Calculated properties

1. LaAgSb2 (102) (P4/nmm): DFT (r2SCAN) WF 3.84 eV
2. Si2BP (I-42d): TASK theoretical energy band gap 0.75 eV
3. NiRhSn4 (P4/mmm): Meep, on r2SCAN dense L/S contrast of the mask 92.9 %, two-pitch best-focus delta of the mask 11.9 nm
4. Gd3CuO6 (P-1), temperature: 300: DFT (r2SCAN) (remark: without scattering by spins) largest principal value of the r2SCAN BTE lattice thermal conductivity tensor at room temperature 3.65 W/(m·K), direction-averaged phonon thermal conductivity of the isotopically pure crystal at room temperature from the Boltzmann transport equation with r2SCAN 3.31 W/(m·K), lattice thermal conductivity along the a axis at room temperature from the Boltzmann transport equation with r2SCAN 3.61 W/(m·K), lattice thermal conductivity along the b axis at room temperature (BTE, r2SCAN) 3.50 W/(m·K), lattice thermal conductivity along the c axis at room temperature (BTE, r2SCAN) 2.82 W/(m·K)
5. FeIrBr6 (C2), temperature: 300: r2SCAN+U+rVV10 (remark: without scattering by spins) highest directional κL at room temperature (vdW-corrected r²SCAN+U) 4.0 W/(m·K), average κL at room temperature without isotope scattering (r2SCAN+U, phonon BTE) 2.89 W/(m·K), BTE-calculated LTC along the a axis at room temperature using r2SCAN+U 3.98 W/(m·K), lattice contribution to the thermal conductivity along b at room temperature (Peierls–Boltzmann equation, r2SCAN with a Hubbard U correction) 3.82 W/(m·K), r²SCAN+U Boltzmann transport lattice thermal conductivity κ_lat along [001] at room temperature 1.15 W/(m·K)
6. AgNiPd2O6 (C2/m): DFT (r2SCAN) magnetic moment 0.00 Bohr magnetons per atom
7. Bi6VO12 (R-3): Meep, on r2SCAN wire grid polarizer contrast ratio at 248 nm 32.6 dB, wire grid polarizer transmission (248 nm) 45 %
8. MnPd2As (Fm-3m), (331) surface: DFT (r2SCAN) surface energy γ 0.92 J/m²
9. MgIn8 (I4/mmm): rev-vdW-DF2 ΔHf -0.02 eV/atom
10. Bi3AsSe3 (R3m): DFT (r2SCAN) magnetic moment 0.00 Bohr magnetons per atom
11. Sc6Sn2O (P-3m1): DFT (r2SCAN) ΔHf -1.16 eV/atom
12. InAl3Sb4 (P-43m): HSEsol, of the electrons alone, at long wavelengths linear birefringence 0.000, refractive index (RI) 3.265